{"formula": "α-cristobalite SiO2(101) with 4.9 single silanols per nm²", "case": "reaction O-Ta(NMe2)4* + H2S → O-Ta(NMe2)3(SH)* + HNMe2 (co-reactant's ligand exchange; following O-H* + Ta(NMe2)5 → O-Ta(NMe2)4* + HNMe2; the grafted Ta is bonded to one O of the surface), 1.63 nm² cell", "xc": "r2SCAN+rVV10", "remark": "not checked against measurements", "reactant adsorption energy (negative if bound) [eV]": -0.42, "energy of the separated products relative to the separated reactants [eV]": -0.46, "final-state energy with the by-product desorbed, referenced to the isolated reactants (best site found) [eV]": -0.52, "energy of reaction with all products still adsorbed, relative to the isolated reactants [eV]": -1.30, "desorption energy of the gaseous byproduct [eV]": 0.84}